DFT results

At the rVV10 level, I_Se in V2Se [P4/nmm] (1 in 8) shows an average DOS within approximately ±0.4 eV of the Fermi level of 0.876 states/eV per atom. At the GGA-PBEsol level, neutral Fe_Cr in CrFeNi6 [P4/mmm] (32-atom cell) shows an average DOS within approximately ±0.4 eV of the Fermi level of 1.071 states/eV per atom, a spin polarisation near the Fermi level of -6.25 %, a M_tot per cell of 29.64 μ_B and a maximum local spin moment of 2.952 μ_B. According to OFR2, Pt9ZnSn2 [P4/mmm] has an average DOS within approximately ±0.4 eV of the Fermi level of 0.554 states/eV per atom. At the optB88-vdW level, TaMo3Se7Cl [Amm2] (close pair) shows an average DOS within approximately ±0.4 eV of the Fermi level of 0.489 states/eV per atom.